Computed values

Task: estimate the ωB97M-V/SMD//B3LYP-D4 result for the aqueous cleavage of the Ga-O bond of Ga(OH)2(H2O)-OGa(OH)2(H2O) (a cluster model of Ga2O3) by water (3 further explicit waters, in pure water, hydrolysis) (remark: this method missed its lab check; the change with temperature is unreliable; the metal has fewer neighbors than in many solids, so may react far more easily than its film; the metal may hold too few waters; ωB97M-V's barriers on metals are below measured ones; forms with a further bridge, which can be much lower, were left out).
Answer: Gibbs energy of activation at 80 °C taken as the largest increase from the reactants or any preceding minimum 38.2 kJ mol⁻¹, log10 of the pseudo-first-order Eyring rate constant per bond in s⁻¹ at 80 °C in pure water 7.2, Gibbs energy of activation at 160 °C taken as the largest increase from the reactants or any preceding minimum 55.5 kJ mol⁻¹ and log10 of the pseudo-first-order Eyring rate constant per bond in s⁻¹ at 160 °C in pure water 6.3

Q: What does ωB97M-V/SMD//B3LYP-D4 give for HCl-induced splitting of In(OH)2(H2O)-NHIn(OH)2(H2O) (InN model cluster) at its In–N bond under aqueous conditions (1 M pre-complexed etchant, +3 explicit H2O, new metal-ligand bond forms first) (remark: this method missed its lab check; the change with temperature is unreliable; the metal has fewer neighbors than in many solids, so may react far more easily than its film; the metal may hold too few waters; ωB97M-V's barriers on metals are below measured ones; forms with a further bridge, which can be much lower, were left out)?
A: The Gibbs energy of activation at 80 °C taken as the largest increase from the reactants or any preceding minimum is 59.7 kJ mol⁻¹ and the per-bond log10 TST rate (rate in s⁻¹) for 1 M preassociated etchant at T = 80 °C is 4.0.

Q: What does ωB97M-V/SMD//B3LYP-D4 give for Si–N bond cleavage in the silicon nitride cluster model Si(NH2)3-N(SiH3)2 by F⁻ with NH4⁺ in aqueous solution (associative route in 1 M pre-associated etchant with 3 extra explicit solvent waters) (remark: this method missed its lab check; the change with temperature is unreliable; probably overstates the barrier, as another protonated group would leave first; ωB97M-V's Si-N barriers are far below those from measured etch rates)?
A: The Gibbs energy of activation at 80 °C taken as the largest increase from the reactants or any preceding minimum is 69.5 kJ mol⁻¹ and the per-bond log10 TST rate (rate in s⁻¹) for 1 M preassociated etchant at T = 80 °C is 2.6.

Q: What does ωB97M-V/SMD//B3LYP-D4 give for the breaking of the silicon–silicon bond in SiH(GeH3)2-SiH3 (a molecular model of SiGe) by reaction with liquid water (neat H₂O, direct path not via an adduct, 3 added explicit H₂O) (remark: this method missed its lab check; the change with temperature is unreliable)?
A: The Gibbs energy of activation at 80 °C taken as the largest increase from the reactants or any preceding minimum is 156.7 kJ mol⁻¹, the log10 of the pseudo-first-order Eyring rate constant per bond in s⁻¹ at 80 °C in pure water is -10.3, the Gibbs energy of activation at 160 °C taken as the largest increase from the reactants or any preceding minimum is 169.1 kJ mol⁻¹ and the log10 of the pseudo-first-order Eyring rate constant per bond in s⁻¹ at 160 °C in pure water is -7.4.

Q: What does ωB97M-V/SMD//B3LYP-D4 give for the aqueous cleavage of the Si-O bond of Si(CH2NH2)(OH)2-OSiH3 (a cluster model of a low-k film or a silane's monolayer) by F⁻ (3 additional explicit water molecules, 1 M etchant, associative mechanism) (remark: this method missed its lab check; the change with temperature is unreliable)?
A: The Gibbs energy of activation at 80 °C taken as the largest increase from the reactants or any preceding minimum is 50.0 kJ mol⁻¹ and the log10 of the Eyring rate constant per bond (s⁻¹) at 80 °C and 1 M etchant is 5.5.

Task: estimate the ωB97M-V/SMD//B3LYP-D4 result for the aqueous cleavage of the Sn-O bond of Sn(OH)3-OGa(OH)2(H2O) (a cluster model of an oxide of In, Ga, Zn or Sn, such as IGZO or ITO) by oxalic acid (3 additional explicit water molecules, 1 M etchant, pathway in which the metal first binds the incoming group) (remark: this method missed its lab check; the change with temperature is unreliable; the metal has fewer neighbors than in many solids, so may react far more easily than its film; the metal may hold too few waters; ωB97M-V's barriers on metals are below measured ones; forms with a further bridge, which can be much lower, were left out).
Answer: Gibbs energy of activation at 80 °C taken as the largest increase from the reactants or any preceding minimum 56.9 kJ mol⁻¹ and log10 of the Eyring rate constant per bond (s⁻¹) at 80 °C and 1 M etchant 4.4

Q: What does ωB97M-V/SMD//B3LYP-D4 give for the reaction of the MoO3 model cluster MoO2(OH)-OMoO2OH with HF2⁻ and NH4⁺ in water that breaks the Mo–O bond (1 M pre-complexed etchant, +3 explicit H2O, new metal-ligand bond forms first) (remark: this method missed its lab check; the change with temperature is unreliable; the metal has fewer neighbors than in many solids, so may react far more easily than its film; the metal may hold too few waters; ωB97M-V's barriers on metals are below measured ones; forms with a further bridge, which can be much lower, were left out)?
A: The Gibbs energy of activation at 80 °C taken as the largest increase from the reactants or any preceding minimum is 30.0 kJ mol⁻¹ and the per-bond log10 TST rate (rate in s⁻¹) for 1 M preassociated etchant at T = 80 °C is 8.4.

Q: What does ωB97M-V/SMD//B3LYP-D4 give for F⁻-mediated splitting of SiF3-OSi(OH)F2 (SiO2 model cluster) at its Si–O bond under aqueous conditions (3 additional explicit water molecules, 1 M etchant, associative mechanism) (remark: this method missed its lab check; the change with temperature is unreliable)?
A: The Gibbs energy of activation at 80 °C taken as the largest increase from the reactants or any preceding minimum is 40.4 kJ mol⁻¹ and the log10 of the Eyring rate constant per bond (s⁻¹) at 80 °C and 1 M etchant is 6.9.

Q: What does ωB97M-V/SMD//B3LYP-D4 give for HF-induced splitting of YCl2(H2O)-OY(OH)2(H2O) (Y2O3 model cluster) at its Y–O bond under aqueous conditions (3 additional explicit water molecules, 1 M etchant, pathway in which the metal first binds the incoming group) (remark: this method missed its lab check; the change with temperature is unreliable; the metal has fewer neighbors than in many solids, so may react far more easily than its film; the metal may hold too few waters; ωB97M-V's barriers on metals are below measured ones; forms with a further bridge, which can be much lower, were left out)?
A: The Gibbs energy of activation at 80 °C taken as the largest increase from the reactants or any preceding minimum is 46.9 kJ mol⁻¹ and the log10 of the Eyring rate constant per bond (s⁻¹) at 80 °C and 1 M etchant is 5.9.

Task: estimate the ωB97M-V/SMD//B3LYP-D4 result for HF2⁻-induced splitting of the B–O bond in the borosilicate glass model BF2-OSi(OH)3 under aqueous conditions (3 additional explicit water molecules, 1 M etchant, associative mechanism) (remark: this method missed its lab check; the change with temperature is unreliable; rough, as its top isn't a saddle; a lower path may exist).
Answer: Gibbs energy of activation at 80 °C taken as the largest increase from the reactants or any preceding minimum 110.9 kJ mol⁻¹ and log10 of the Eyring rate constant per bond (s⁻¹) at 80 °C and 1 M etchant -3.5

Task: estimate the ωB97M-V/SMD//B3LYP-D4 result for the aqueous cleavage of the Si-N bond of SiF3-NHSiH3 (a cluster model of silicon nitride) by NH2O⁻ (3 further explicit waters, etchant at 1 mol/L, associative path) (remark: this method missed its lab check; the change with temperature is unreliable; ωB97M-V's Si-N barriers are far below those from measured etch rates).
Answer: Gibbs energy of activation at 80 °C taken as the largest increase from the reactants or any preceding minimum 37.8 kJ mol⁻¹ and log10 of the Eyring rate constant per bond (s⁻¹) at 80 °C and 1 M etchant 7.3

Q: What does ωB97M-V/SMD//B3LYP-D4 give for F⁻-assisted hydrolysis of the Si–N bond in the silicon nitride cluster model Si(NH2)2F-NHSiH3 in aqueous solution (3 additional explicit water molecules, 1 M etchant, associative mechanism) (remark: this method missed its lab check; the change with temperature is unreliable; probably overstates the barrier, as another protonated group would leave first; ωB97M-V's Si-N barriers are far below those from measured etch rates)?
A: The Gibbs energy of activation at 80 °C taken as the largest increase from the reactants or any preceding minimum is 73.6 kJ mol⁻¹ and the log10 of the Eyring rate constant per bond (s⁻¹) at 80 °C and 1 M etchant is 2.0.

Task: estimate the ωB97M-V/SMD//B3LYP-D4 result for the aqueous cleavage of the Si-N bond of Si(OH)3-NHSi(OH)3 (a cluster model of silicon nitride) by HF2⁻ (3 further explicit waters, etchant at 1 mol/L, associative path) (remark: this method missed its lab check; the change with temperature is unreliable; ωB97M-V's Si-N barriers are far below those from measured etch rates).
Answer: Gibbs energy of activation at 80 °C taken as the largest increase from the reactants or any preceding minimum 57.0 kJ mol⁻¹ and log10 of the Eyring rate constant per bond (s⁻¹) at 80 °C and 1 M etchant 4.4

Task: estimate the ωB97M-V/SMD//B3LYP-D4 result for the aqueous cleavage of the Si-Si bond of Si(OH)3-SiH3 (a cluster model of silicon) by NH2O⁻ (3 further explicit waters, etchant at 1 mol/L, associative path) (remark: this method missed its lab check; the change with temperature is unreliable; B3LYP-D4 and ωB97M-V disagree, so the saddle may be misplaced).
Answer: Gibbs energy of activation at 80 °C taken as the largest increase from the reactants or any preceding minimum 38.7 kJ mol⁻¹ and log10 of the Eyring rate constant per bond (s⁻¹) at 80 °C and 1 M etchant 7.1

Q: What does ωB97M-V/SMD//B3LYP-D4 give for the aqueous oxidation of the Si-Si bond of SiH3-SiH3 (a cluster model of silicon) by H2SO5 (3 extra waters included explicitly, relative to the preassociated etchant at 1 M, single-step oxidation path) (remark: this method missed its lab check; the change with temperature is unreliable)?
A: The Gibbs energy of activation at 80 °C taken as the largest increase from the reactants or any preceding minimum is 144.6 kJ mol⁻¹, the per-bond log10 TST rate (rate in s⁻¹) for 1 M preassociated etchant at T = 80 °C is -8.5, the Gibbs energy of activation at 130 °C taken as the largest increase from the reactants or any preceding minimum is 152.2 kJ mol⁻¹ and the per-bond log10 TST rate (rate in s⁻¹) for 1 M preassociated etchant at T = 130 °C is -6.8.

Q: What does ωB97M-V/SMD//B3LYP-D4 give for the aqueous cleavage of the Si-C bond of Si(CH2SiH3)F2-CH2SiH3 (a cluster model of SiC or SiCO) by acid hydrolysis with H3O⁺ (3 further explicit waters, etchant at 1 mol/L, direct path with no adduct) (remark: this method missed its lab check; the change with temperature is unreliable; probably too high, as the hydronium must stay beside the bond)?
A: The Gibbs energy of activation at 80 °C taken as the largest increase from the reactants or any preceding minimum is 200.7 kJ mol⁻¹, the log10 of the Eyring rate constant per bond (s⁻¹) at 80 °C and 1 M etchant is -16.8, the Gibbs energy of activation at 160 °C taken as the largest increase from the reactants or any preceding minimum is 215.4 kJ mol⁻¹ and the log10 of the Eyring rate constant per bond (s⁻¹) at 160 °C and 1 M etchant is -13.0.

Task: estimate the ωB97M-V/SMD//B3LYP-D4 result for the aqueous cleavage of the Si-N bond of Si(OH)F2-NHSiH3 (a cluster model of silicon nitride) by HF (3 further explicit waters, etchant at 1 mol/L, associative path) (remark: this method missed its lab check; the change with temperature is unreliable; ωB97M-V's Si-N barriers are far below those from measured etch rates).
Answer: Gibbs energy of activation at 80 °C taken as the largest increase from the reactants or any preceding minimum 45.1 kJ mol⁻¹ and log10 of the Eyring rate constant per bond (s⁻¹) at 80 °C and 1 M etchant 6.2

Q: What does ωB97M-V/SMD//B3LYP-D4 give for the HF-assisted H2O2 oxidation of the Si-Si bond of the Si model cluster SiH(SiH3)2-SiH3 in aqueous solution (+3 explicit H2O, [preassociated etchant] = 1 M, stepwise oxidation) (remark: this method missed its lab check; the change with temperature is unreliable)?
A: The Gibbs energy of activation at 80 °C taken as the largest increase from the reactants or any preceding minimum is 134.4 kJ mol⁻¹ and the per-bond log10 TST rate (rate in s⁻¹) for 1 M preassociated etchant at T = 80 °C is -7.0.

Q: What does ωB97M-V/SMD//B3LYP-D4 give for the aqueous cleavage of the Si-N bond of Si(NHSiH3)(OH)2-NHSiH3 (a cluster model of silicon nitride) by water (3 further explicit waters, in pure water, associative path) (remark: this method missed its lab check; the change with temperature is unreliable; ωB97M-V's Si-N barriers are far below those from measured etch rates)?
A: The Gibbs energy of activation at 80 °C taken as the largest increase from the reactants or any preceding minimum is 105.7 kJ mol⁻¹, the log10 of the pseudo-first-order Eyring rate constant per bond in s⁻¹ at 80 °C in pure water is -2.8, the Gibbs energy of activation at 160 °C taken as the largest increase from the reactants or any preceding minimum is 123.3 kJ mol⁻¹ and the log10 of the pseudo-first-order Eyring rate constant per bond in s⁻¹ at 160 °C in pure water is -1.9.

Task: estimate the ωB97M-V/SMD//B3LYP-D4 result for the aqueous cleavage of the Si-O bond of Si(OSiH3)2(OH)-OSiH3 (a cluster model of SiO2) by water (helped by H2PO4⁻) (3 further explicit waters, etchant at 1 mol/L, associative path) (remark: this method missed its lab check; the change with temperature is unreliable).
Answer: Gibbs energy of activation at 80 °C taken as the largest increase from the reactants or any preceding minimum 70.6 kJ mol⁻¹, log10 of the Eyring rate constant per bond (s⁻¹) at 80 °C and 1 M etchant 2.4, Gibbs energy of activation at 160 °C taken as the largest increase from the reactants or any preceding minimum 89.0 kJ mol⁻¹ and log10 of the Eyring rate constant per bond (s⁻¹) at 160 °C and 1 M etchant 2.2

Task: estimate the ωB97M-V/SMD//B3LYP-D4 result for the aqueous cleavage of the Si-O bond of Si(CH3)3-OSi(OH)3 (a cluster model of a silylated oxide or low-k film) by H3PO4 with H3O⁺ (3 further explicit waters, etchant at 1 mol/L, its parts already together, direct path with no adduct) (remark: this method missed its lab check; the change with temperature is unreliable).
Answer: Gibbs energy of activation at 80 °C taken as the largest increase from the reactants or any preceding minimum 103.3 kJ mol⁻¹, per-bond log10 TST rate (rate in s⁻¹) for 1 M preassociated etchant at T = 80 °C -2.4, Gibbs energy of activation at 160 °C taken as the largest increase from the reactants or any preceding minimum 119.0 kJ mol⁻¹ and per-bond log10 TST rate (rate in s⁻¹) for 1 M preassociated etchant at T = 160 °C -1.4

Q: What does ωB97M-V/SMD//B3LYP-D4 give for the attack of aqueous HF on Si(GeH3)2(OH)–H (molecular model of SiGe) with Si–H bond rupture (3 additional explicit water molecules, 1 M etchant, associative mechanism) (remark: this method missed its lab check; the change with temperature is unreliable)?
A: The Gibbs energy of activation at 80 °C taken as the largest increase from the reactants or any preceding minimum is 79.4 kJ mol⁻¹ and the log10 of the Eyring rate constant per bond (s⁻¹) at 80 °C and 1 M etchant is 1.1.

Task: estimate the ωB97M-V/SMD//B3LYP-D4 result for the aqueous cleavage of the Si-N bond of Si(NHSiH3)2(OH)-NHSiH3 (a cluster model of silicon nitride) by H3PO4 with H3O⁺ (3 further explicit waters, etchant at 1 mol/L, its parts already together, associative path) (remark: this method missed its lab check; the change with temperature is unreliable; ωB97M-V's Si-N barriers are far below those from measured etch rates).
Answer: Gibbs energy of activation at 80 °C taken as the largest increase from the reactants or any preceding minimum 46.9 kJ mol⁻¹, per-bond log10 TST rate (rate in s⁻¹) for 1 M preassociated etchant at T = 80 °C 5.9, Gibbs energy of activation at 160 °C taken as the largest increase from the reactants or any preceding minimum 63.0 kJ mol⁻¹ and per-bond log10 TST rate (rate in s⁻¹) for 1 M preassociated etchant at T = 160 °C 5.4

Task: estimate the ωB97M-V/SMD//B3LYP-D4 result for Si-Si bond cleavage in SiH(SiH3)2-SiH3 (a cluster model of silicon) by H3PO4 in aqueous solution (microsolvated by 3 additional H2O, c(etchant) = 1 mol/L, direct path without an adduct) (remark: this method missed its lab check; the change with temperature is unreliable).
Answer: Gibbs energy of activation at 80 °C taken as the largest increase from the reactants or any preceding minimum 157.7 kJ mol⁻¹, log10 of the Eyring rate constant per bond (s⁻¹) at 80 °C and 1 M etchant -10.5, Gibbs energy of activation at 160 °C taken as the largest increase from the reactants or any preceding minimum 174.1 kJ mol⁻¹ and log10 of the Eyring rate constant per bond (s⁻¹) at 160 °C and 1 M etchant -8.0

Task: estimate the ωB97M-V/SMD//B3LYP-D4 result for neutral aqueous hydrolysis of TaO(OH)2–OTaO(OH)2 (a cluster mimicking Ta2O5) at the Ta–O bond (hydrolysis in pure water, 3 additional explicit water molecules) (remark: this method missed its lab check; the change with temperature is unreliable; the metal has fewer neighbors than in many solids, so may react far more easily than its film; the metal may hold too few waters; ωB97M-V's barriers on metals are below measured ones; forms with a further bridge, which can be much lower, were left out).
Answer: Gibbs energy of activation at 80 °C taken as the largest increase from the reactants or any preceding minimum 62.6 kJ mol⁻¹, log10 of the pseudo-first-order Eyring rate constant per bond in s⁻¹ at 80 °C in pure water 3.6, Gibbs energy of activation at 160 °C taken as the largest increase from the reactants or any preceding minimum 63.1 kJ mol⁻¹ and log10 of the pseudo-first-order Eyring rate constant per bond in s⁻¹ at 160 °C in pure water 5.4

Task: estimate the ωB97M-V/SMD//B3LYP-D4 result for the aqueous reaction between the F⁻ anion and Si(OH)2F-CH2SiH3 (a cluster analogue of SiC or SiCO) that breaks the Si–C linkage (3 additional explicit water molecules, 1 M etchant, associative mechanism) (remark: this method missed its lab check; the change with temperature is unreliable).
Answer: Gibbs energy of activation at 80 °C taken as the largest increase from the reactants or any preceding minimum 155.1 kJ mol⁻¹ and log10 of the Eyring rate constant per bond (s⁻¹) at 80 °C and 1 M etchant -10.1

Q: What does ωB97M-V/SMD//B3LYP-D4 give for the aqueous cleavage of the Hf-O bond of Hf(OH)3-OZr(OH)3 (a cluster model of doped or mixed HfO2) by OH⁻ (reactants plus 3 explicit H2O, etchant conc. 1 M, hydrolysis route) (remark: this method missed its lab check; the change with temperature is unreliable; the metal has fewer neighbors than in many solids, so may react far more easily than its film; the metal may hold too few waters; ωB97M-V's barriers on metals are below measured ones; forms with a further bridge, which can be much lower, were left out)?
A: The Gibbs energy of activation at 80 °C taken as the largest increase from the reactants or any preceding minimum is 54.0 kJ mol⁻¹ and the log10 of the Eyring rate constant per bond (s⁻¹) at 80 °C and 1 M etchant is 4.9.

Q: What does ωB97M-V/SMD//B3LYP-D4 give for the Ga(OH)2(H2O)-PH2 + HO2⁻ reaction in aqueous solution (Ga–P bond oxidation, GaP cluster model) (stepwise oxidation mechanism, 3 additional explicit waters, etchant concentration 1 mol/L) (remark: this method missed its lab check; the change with temperature is unreliable; B3LYP-D4 and ωB97M-V disagree, so the saddle may be misplaced; probably too high, as this functional overestimates saddles with a long O-O bond; the metal has fewer neighbors than in many solids, so may react far more easily than its film; the metal may hold too few waters; ωB97M-V's barriers on metals are below measured ones)?
A: The Gibbs energy of activation at 80 °C taken as the largest increase from the reactants or any preceding minimum is 105.6 kJ mol⁻¹ and the log10 of the Eyring rate constant per bond (s⁻¹) at 80 °C and 1 M etchant is -2.8.

Task: estimate the ωB97M-V/SMD//B3LYP-D4 result for Ge-O bond breaking by HCl(aq) in a cluster model of germanium (Ge(GeH3)3-OH) (3 extra explicit H2O, [preassociated etchant] = 1 M, direct route, no adduct) (remark: this method missed its lab check; the change with temperature is unreliable).
Answer: free energy of activation ΔG_act (80 °C, max. rise from reactants or any prior minimum, even off-path) 38.8 kJ mol⁻¹ and per-bond log10 TST rate (rate in s⁻¹) for 1 M preassociated etchant at T = 80 °C 7.1

Q: What does ωB97M-V/SMD//B3LYP-D4 give for the silicon nitride wet-etch step in which H2O cleaves the Si-N bond of the model cluster Si(NHSiH3)F2-NHSiH3 in aqueous solution (pure water, 3 explicit water molecules added, via the associative pathway) (remark: this method missed its lab check; the change with temperature is unreliable; ωB97M-V's Si-N barriers are far below those from measured etch rates)?
A: The Gibbs energy of activation at 80 °C taken as the largest increase from the reactants or any preceding minimum is 43.8 kJ mol⁻¹, the log10 of the pseudo-first-order Eyring rate constant per bond in s⁻¹ at 80 °C in pure water is 6.4, the Gibbs energy of activation at 160 °C taken as the largest increase from the reactants or any preceding minimum is 59.1 kJ mol⁻¹ and the log10 of the pseudo-first-order Eyring rate constant per bond in s⁻¹ at 160 °C in pure water is 5.8.

Task: estimate the ωB97M-V/SMD//B3LYP-D4 result for the aqueous cleavage of the Si-C bond of Si(OH)3-CH=CH2 (a cluster model of a low-k film, as made or after a plasma) by HF (3 additional explicit water molecules, 1 M etchant, associative mechanism) (remark: this method missed its lab check; the change with temperature is unreliable).
Answer: Gibbs energy of activation at 80 °C taken as the largest increase from the reactants or any preceding minimum 146.7 kJ mol⁻¹ and log10 of the Eyring rate constant per bond (s⁻¹) at 80 °C and 1 M etchant -8.8

Q: What does ωB97M-V/SMD//B3LYP-D4 give for the hydrolytic cleavage in water of the silicon–chlorine bond on a halogen-etched silicon surface modeled as a SiH2(SiH3)–Cl cluster (pure water, 3 explicit water molecules added, via the associative pathway) (remark: this method missed its lab check; the change with temperature is unreliable; rough, as its top isn't a saddle)?
A: The Gibbs energy of activation at 80 °C taken as the largest increase from the reactants or any preceding minimum is 30.7 kJ mol⁻¹, the log10 of the pseudo-first-order Eyring rate constant per bond in s⁻¹ at 80 °C in pure water is 8.3, the Gibbs energy of activation at 160 °C taken as the largest increase from the reactants or any preceding minimum is 43.0 kJ mol⁻¹ and the log10 of the pseudo-first-order Eyring rate constant per bond in s⁻¹ at 160 °C in pure water is 7.8.